wurtz-kesterite Li2ZnGeSe4 by HSEsol => net magnetization 0.00 μ_B/atom
Li3Mg2Cr3O8 [F222] by PBEsol => net magnetization 0.00 μ_B/atom
SrRhCuP2 [P4/nmm] by r2SCAN => net magnetization 0.00 μ_B/atom
YCo2B2 [Fddd] by PBE => net magnetization 0.00 μ_B/atom
Ac2NiCoO6 [R-3] by PBE+U => net magnetization 0.30 μ_B/atom
PaN2 [C2/m] by PBEsol => net magnetization 0.00 μ_B/atom
HS2O4F3 [P-1] by r²SCAN+D4 => net magnetization 0.00 μ_B/atom
Co2SnSe4 [Pmn21] by r2SCAN => net magnetization 0.00 μ_B/atom
NaTiO(AsO4) [Cmme] by r2SCAN => net magnetization 0.00 μ_B/atom
ZrVO3(AsO4) [R3] by r2SCAN => net magnetization 0.00 μ_B/atom
PbBeMnO4 [Pnma] by r²SCAN+U => net magnetization 0.00 μ_B/atom
Hf3NbTe2 [P4mm] by r²SCAN+D4 => net magnetization 0.00 μ_B/atom